Simulation summary

Crystal	Symmetry	System	Method	Remark	Result
sinoite (disilicon dinitride oxide)	-	O monovacancy, μ_tot(q = 0) = 0 μB, μ_tot(q = -1) = 1 μB	HISS + one-dimensional multiphonon theory with HSE06 coupling	such values missed their lab check badly, and real capture can be far faster	direct MPE electron capture cross section at 300 K (initial charge 0) 5.9e-16 cm²
Y2CoGa8	P4/mmm	relaxed using the r2SCAN functional	r2SCAN + Boltzmann transport with a constant mean free path	this method missed its lab check; so anisotropic that a polycrystal's value can lie far from the mean	apparent carrier concentration from the magnitude of the mean Hall coefficient at 295 K 2.25 ×10²² cm⁻³; 295 K Hall mobility per nm of MFP 1.93 cm²/Vs
gas-phase reaction Co(MeCp)2 + NH3 → Co(MeCp)(NH2) + MeCpH	-	-	transition-state theory on r2SCAN-D4//PBE0-D3(BJ)	not checked against measurements; the saddle lies below the separated products; a ground state's spin is unsure; the products need a change of spin; the barrier from the reactants' complex may be much higher	common logarithm of the pseudo-unimolecular rate constant in s⁻¹ at 200 °C with the co-reactant at 100 Pa -10.3; common logarithm of the pseudo-unimolecular rate constant in s⁻¹ at 300 °C with the co-reactant at 100 Pa -8.1; common logarithm of the pseudo-unimolecular rate constant in s⁻¹ at 400 °C with the co-reactant at 100 Pa -6.6
low-density a-InGaZnO4 (ρ = 5.53 g/cm³)	-	Zn atom (bonded to 4 O; 3.53 Å from the defect) at an O vacancy holding two H (charge 0; as two H on metals; the missing O was bonded to 2 In and 1 Zn; nearest metals In at 2.0 Å, Zn at 2.1 Å, In at 2.1 Å, Zn at 3.6 Å and Zn at 3.6 Å)	r2SCAN	not checked against measurements; a learned potential made the glass; with the core hole its sign may differ	initial-state Zn 1s core-level shift (CLS) from the mean Zn binding energy in the defect-free film 0.33 eV; initial-state Zn 1s core-level binding energy shift relative to the same atom in the defect-free structure -0.05 eV
amorphous 4:2:3 indium-gallium-zinc oxide	-	In atom (with a share of the trapped electrons; neighbours O at 2.16, 2.18, 2.24, 2.25 and 2.28 Å; nearest metal In at 2.80 Å; 4.8 Å from the defect) at interstitial H (charge -1; as a hydroxyl; nearest metals In at 2.6 Å, In at 2.7 Å, In at 2.8 Å, In at 2.8 Å and Zn at 3.1 Å)	LAK on r2SCAN geometries	such values missed their lab check, which had only other elements; a learned potential made the glass; it may ionize in a larger cell; metals trap two of the electrons, and in HSE06 such forms are almost never as stable as charge +1; includes a lasting rearrangement of the glass	¹¹⁵In NMR quadrupolar coupling parameter C_Q -136 MHz; quadrupolar asymmetry parameter ηQ 0.39
amorphous Si3N4 surface with 4.3 NH2 nm⁻² and 4.3 NH nm⁻²	-	reaction N-H* + SiH3Cl → N-SiH3* + HCl, 1.16 nm² surface unit cell, gas-phase pressure of 10 Pa	transition-state theory on rev-vdW-DF2//r2SCAN+rVV10	this method missed its lab check on sticking probabilities; its edge-sharing tetrahedra may be unusually reactive; one patch of a glass that a learned potential made; the slab has a lower form	activation energy for reaction out of the adsorbed state from the Arrhenius equation at 250 °C 0.64 eV; log k (base 10, k in s⁻¹) for the surface reaction from the adsorbed state at 250 °C 6.7; log10 of the reaction probability per surface collision at 250 °C -3.9
bare monoclinic ZrO2(-111)	-	O atom (in ClMoO2; bonded to Mo, and to Zr of the surface; one of 2 alike) of the adsorbed product of the step MoO2Cl2 → MoO2Cl* + Cl*, coverage 0.75 per nm²	PBEsol ΔSCF on r2SCAN+rVV10 geometries	not checked against measurements; the product may have lower forms	ΔEB(O 1s) relative to Mo-bonded O in MoO2Cl2 gas -2.12 eV
gas-phase reaction MoOCl4 + Si(OH)(OSiH3)3 → Mo(OSi(OSiH3)3)(OH)Cl4	-	second reactant: a molecular model of a lone silanol; surface modeled: silica	transition-state theory with Eckart tunneling on ωB97M-V//ωB97X-D3(BJ) (ωB97X-V for some structures)	not checked against measurements	log10 of the reaction efficiency k/k_coll at 100 °C in the high-pressure limit -20.5; log10 of the reaction efficiency k/k_coll at 200 °C in the high-pressure limit -17.8; log10 of the reaction efficiency k/k_coll at 300 °C in the high-pressure limit -16.0; log10 of the reaction efficiency k/k_coll at 400 °C in the high-pressure limit -14.7
tetragonal tin monoxide	-	interstitial Cr	HSE06	a lower state may be missing; this method missed its lab check	maximum stable charge state, q_max 1 e; lower end of the stable charge-state range 0.00 e
solid Zr(C16H20)(BH4)2 (C16H20 has SMILES CC(C)(c1ccc[cH-]1)C(C)(C)c1ccc[cH-]1)	-	molecular solid, P-1, 2 f.u. per primitive cell	rev-vdW-DF2	-	ρ_calc 1.350 g/cm3
SiO2 on Si(001) (model 3)	-	O atom (bonded to 2 Si at 1.61 to 1.68 Å with an angle of 134°; 3.3 Å from the defect's centre; 0.8 Å into the amorphous SiO2 from the interface) at a Si dangling bond (backed by three Si) (charge -1; 0.6 Å into the Si from the interface) in a stack	HSE06 ΔSCF	atoms' shifts narrowly missed their lab check; one small model of the interface	oxygen 1s binding energy minus its average over the interior of the amorphous SiO2 lacking the defect -1.70 eV
sapphire (alumina)	-	Al monovacancy complexed with C at the Al position, charge +3, spin 5/2, about C1 symmetry, nucleus: O with 4 Al at 1.86 to 2.07 Å, 2.46 Å from the atom with the most spin	HSE06	-	¹⁷O isotropic hyperfine coupling constant -4.16 MHz; anisotropic part b of the ¹⁷O hyperfine interaction (A∥ = a_iso + 2b) -5.07 MHz; e²qQ/h for ¹⁷O -0.87 MHz; electric field gradient asymmetry parameter 0.72; N↑ − N↓ in the atom's Voronoi cell 0.155 electrons; s-projected spin magnetization within the atom's PAW sphere 0.004 electrons
clean Mo(110) surface	-	O atom (bonded to C, and to 2 Mo of the surface) of intact adsorbed CF3COOH, surface concentration Γ = 0.89 nm⁻²	r2SCAN ΔSCF on r2SCAN+rVV10 geometries	its lab check passed, but had no case like this	O 1s binding energy (referenced to the Fermi level, calibrated to one measured line) 531.42 eV
dissociation of SnHCl3 into SnCl3 and H in the gas phase	-	-	CCSD(T)//ωB97X-D3(BJ)	not checked against measurements	dissociation energy at 0 K 2.99 eV
amorphous 2:2:1 indium-gallium-zinc oxide	-	O atom (bonded to 2 In, 1 Ga and 1 Zn; 2.89 Å from the defect) at interstitial H (charge -1; as H on metal; nearest metals Zn at 1.6 Å, In at 2.3 Å, In at 2.6 Å, Ga at 3.4 Å and In at 3.6 Å)	r2SCAN	such values missed their lab check; a learned potential made the glass; usually not the lowest form at this charge; the sign means little, as η is near 1	oxygen-17 quadrupolar coupling C_Q 1.85 MHz; quadrupolar asymmetry parameter ηQ 0.90
clean Ru(0001) surface	-	C atom (bonded to 3 H and C; one of 4 alike) of intact adsorbed SiH3(NiPr2), surface concentration Γ = 0.99 nm⁻²	PBEsol ΔSCF on r2SCAN+rVV10 geometries	its lab check passed, but had no case like this; at best metastable, as a reacted form is lower	C 1s binding energy (referenced to the Fermi level, calibrated to one measured line) 284.05 eV
hexagonal La2O3	P-3m1	Mo on La's site	DD-RSH-CAM	less sure for a partly filled d or f shell; r2SCAN misplaces the host's 4f levels; the carriers may be the host's own; a charge may not be stable; the host's gap may be too wide	E(+4/+3) - E_VBM 1.53 eV; E_CBM - E(+4/+3) 4.75 eV
gaseous CFBr	-	name: bromofluoromethylene	binary-encounter-Bethe (BEB) theory on Hartree-Fock orbitals with an ωB97M-V threshold	not checked against measurements	total electron-impact ionization cross section at 100 eV 6.19 Å²; total electron-impact ionization cross section at 200 eV 5.01 Å²; total electron-impact ionization cross section at 500 eV 3.00 Å²; total electron-impact ionization cross section at 1000 eV 1.83 Å²
amorphous 1:1:2 indium-gallium-zinc oxide	-	O atom (bonded to 1 Ga and 3 Zn at 1.87 to 2.13 Å), defect-free, melt-quenched sample 5	r2SCAN with semicore states	such values missed their lab check; a learned potential made the glass	oxygen-17 quadrupolar coupling C_Q 3.51 MHz
wurtzite gallium nitride	-	As at the Ga position, charge +1, spin 1/2, about C3v symmetry, nucleus: N with 4 Ga at 1.93 to 1.95 Å, 3.05 Å from the atom with the most spin, mean of 3 alike	HSE06	this charge is never the stable one	isotropic part of the nitrogen-14 hyperfine tensor 5.06 MHz; axial part b of the ¹⁴N hyperfine interaction (A∥ = a_iso + 2b) 0.62 MHz; ¹⁴N nuclear quadrupole coupling constant -0.16 MHz; electric field gradient asymmetry parameter 0.70; N↑ − N↓ in the atom's Voronoi cell 0.012 electrons; s-projected spin magnetization within the atom's PAW sphere 0.002 electrons
dangling bond on nitrogen bridging two silicon atoms, with hydrogen introduced, near the interface of a Si2N2O film on (001)-oriented Si	-	3.2 Å into the a-Si2N2O from interface 2	HISS	one site in one model; a lower structure may be missing; not checked against measurements	energy change on passivation, with atoms exchanged with H2 molecules and the Fermi level at the centre of the silicon band gap (negative if energy is released) -2.41 eV
polar orthorhombic (Pca21) ZrO2 with In on 6.25% of the cation sites and Ta on 6.25% of the cation sites	-	stress-free, one quasi-random Zr28In2Ta2O64 cell, single domain, axis 1 the long one and 3 along the polarization as counted from fluorite	r2SCAN+rVV10	not checked against measurements	33 component of the piezoelectric stress tensor e -1.69 C/m²; 31 component of the piezoelectric stress tensor e -1.99 C/m²; 32 component of the piezoelectric stress tensor e -1.86 C/m²; 15 component of the piezoelectric stress tensor e -0.28 C/m²; 24 component of the piezoelectric stress tensor e 0.72 C/m²
the gas-phase dissociative ionization e⁻ + SiH2ClI → SiH2Cl⁺ + I + 2 e⁻	-	-	B2GP-PLYP-D3(BJ)//ωB97X-D3(BJ)	not checked against measurements	thermodynamic threshold (T = 0 K) 10.95 eV
the reaction CHNH2* → NH2* + CH* on Ni(111)	-	-	optB88-vdW//rev-vdW-DF2	not checked against measurements	ΔE of reaction with adsorbates at infinite separation -0.47 eV